Simulation summary

crystal  symmetry  functional  remark  formation energy per atom [eV per atom]
cubic perovskite barium ruthenate  Pm-3m, no. 221  GGA-PBEsol  doubtful  -1.85